DFT results

RaGdCuS3 [Cmcm] by r²SCAN shifted to the HSE06 gap => refractive index along the a axis at 589 nm 2.58, refractive index along the b axis at 589 nm 2.47, refractive index n in the crystallographic c direction at λ = 589 nm 2.59
Ti₅Cu [#65] by r²SCAN (remark: metallic, and in good metals electrons carry most of the heat) => bulk-to-shear modulus ratio 2.58, speed of longitudinal sound waves 5.83 km s⁻¹, vt 2.95 km s⁻¹, Debye velocity 3.30 km s⁻¹, θ_Debye 387 K, κph,min 1.0 W/m·K
KBe₂P₃O₁₀ [#15] by HSE06 => calculated band-gap energy 7.63 eV
C14 HfAl2 [P63/mmc] by r²SCAN => average Bader charge of Hf 0.89 e, average Bader charge of Al -0.44 e
RbHgV₂Br₈ [#12] by r²SCAN+U+rVV10 => convex hull distance ΔE_hull 174 meV per atom, ρ_calc 4.23 g/cm^3, E_form (SOC) -0.954 eV/atom
LaScGe₂O₇ [#5] by r²SCAN => valence-band separation Ev1 − Ev2 0.17 eV
Cu₂Sc₂O₅ [#33] by r²SCAN => ΔE to next VB (same spin) 0.00 eV
CsYZnTe₂Se [#63] by r²SCAN+rVV10 => Cs 5p orbital occupancy per atom 6.0, Cs 5p-band center vs. VBM (occupied states) -8.43 eV, Y 4d orbital occupancy per atom 1.9, Zn 3d orbital occupancy per atom 10, Zn 3d-band center vs. VBM (occupied states) -6.89 eV, Te 5s orbital occupancy per atom 1.8
Sm₂MnGa₆ [#225] by r²SCAN => L* (CIELAB colour) 79, a* (CIELAB colour) 1, CIE b* 1, metric chroma C*ab 1
LiUSb₂S₆ [#14] by r²SCAN+rVV10 => unsigned quadrupole coupling constant (QCC) of Sb 190 MHz, highest ν_NQR(Sb) 56.6 MHz
Mg₆Pt₅Ag [#10] by r²SCAN => average Bader charge of Mg 1.61 e, average Bader charge of Pt -1.78 e, average Bader charge of Ag -0.78 e
RbGdHgTe₃ [#63] by HSE06 => calculated minimum direct band gap 1.67 eV, calculated band gap with SOC 1.46 eV
LaScCu₃ [#63] by r²SCAN => Vzz at the La nucleus 7.32 ×10²¹ V/m², lanthanum electric field gradient (EFG) asymmetry parameter 0.06, unsigned quadrupole coupling constant (QCC) of La 36.5 MHz, highest ν_NQR(La) 7.81 MHz, Vzz at the Sc nucleus -1.31 ×10²¹ V/m², scandium electric field gradient (EFG) asymmetry parameter 0.18
LiNi(CO₃)(SO₄) [#4] by HSE06 => calculated minimum direct band gap 2.14 eV
Zr₂Pd₄ZnAl [#164] by r²SCAN => elastic constant C11 227 GPa, elastic constant C12 131 GPa, elastic constant C13 108 GPa, elastic constant C33 248 GPa, elastic constant C44 39.9 GPa, elastic constant C14 4.5 GPa
C₁₁H₁₂F₂O₄ [#5] by r²SCAN+rVV10 => valence-band separation Ev1 − Ev2 0.03 eV
RbPd₂F₅ [#74] by r²SCAN shifted to the HSE06 gap => refractive index along the a axis at 589 nm 1.76, refractive index along the b axis at 589 nm 1.85, refractive index n in the crystallographic c direction at λ = 589 nm 1.85
RbTlSe [#156] by r²SCAN+rVV10 => average Bader charge of Rb 0.76 e, average Bader charge of Tl 0.28 e, average Bader charge of Se -1.04 e
BaNd₂ZnO₅ [#140] by HSE06 (remark: 4f levels left out) => calculated band-gap energy 4.53 eV
La₂GaBi [#63] by r²SCAN+rVV10 => unscreened Drude ħω_p 1.79 eV, minimum unscreened ħω_p over polarizations 0.82 eV, lowest-energy plasmon 11.31 eV, solar energy absorption of an opaque layer 57 %, luminous transmittance of a 10 nm thick film 31 %, spectral width of the hyperbolic regime 0.00 eV
MnNi₄Pt [#216] by r²SCAN => 400–700 nm absorption cross section per volume of a sphere in water in the small-particle limit 13 μm²/μm³, 700–1350 nm absorption cross section per volume of a sphere in water in the small-particle limit 4.4 μm²/μm³
CaSc4Rh5 [P4/mmm] by r²SCAN => unscreened Drude ħω_p 4.59 eV, minimum unscreened ħω_p over polarizations 4.53 eV, lowest-energy plasmon 10.80 eV, negative of the ratio of the real to the imaginary part of the permittivity at 633 nm 0.67, solar energy absorption of an opaque layer 39 %, luminous transmittance of a 10 nm thick film 44 %
NiRhPtAl [#119] by r²SCAN => elastic constant C11 315 GPa, elastic constant C12 139 GPa, elastic constant C13 195 GPa, elastic constant C33 264 GPa, elastic constant C44 128 GPa, elastic constant C66 113 GPa
NdMo₂SbO₉ [#15] by r²SCAN shifted to the HSE06 gap => refractive index along the b axis at 589 nm 2.05, 589 nm refractive index for polarization 60° off the c-axis 2.06, 589 nm refractive index along an indicatrix axis inclined at 26° to a 2.09